hexagonal Nb4Ta2CN5 (space group P-6m2, no. 187), neutral native nitrogen interstitial, 48-atom cell by vdW-DF3-opt2 → density of states within about 0.4 eV of the Fermi level 0.198 states/eV per atom